Simulation summary

Crystal, System, Method, Remark, ¹³C Fermi contact term a [MHz], ¹³C anisotropic hyperfine parameter b (A∥ = a + 2b) [MHz]
4H-SiC, "P(Si)–N(i) complex, 4H polytype, charge +1, spin 1/2, on the quasi-cubic site of Si, about C1 symmetry, nucleus: C with 1 N at 1.36 Å, 1 P at 1.73 Å and 1 Si at 1.82 Å, with the most spin", r2SCAN on HSE06 geometries, in a test radical the isotropic part was over 25% off the all-electron value, 122, 68.0